First-principles data

[r²SCAN] C on the Si site at the (113) twin boundary in C54 TiSi2, most stable site, one solute atom per 0.72 nm², with a the shortest axis and c the longest: nearest Si neighbour distance from the C solute = 1.95 Å, nearest Ti neighbour distance from the C solute = 2.40 Å, Bader charge on the C solute atom = -2.53 e, V_Voronoi of the C solute = 9.9 Å3
[r²SCAN] interstitial C at the metastable form of the coincidence interface of C54 TiSi2(001) with N-terminated TiN(111), most stable site, one solute atom per 1.38 nm², matched at 7:19 surface cells, rotated by 4.2°, TiN strained by -3.1% and -3.6%, with a the shortest axis and c the longest (remark: an idealized interface, with no sites tried inside the TiN; the clean interface may be only metastable): nearest Si neighbour distance from the C solute = 1.82 Å, nearest Ti neighbour distance from the C solute = 2.37 Å, Bader charge on the C solute atom = -2.63 e, V_Voronoi of the C solute = 10.6 Å3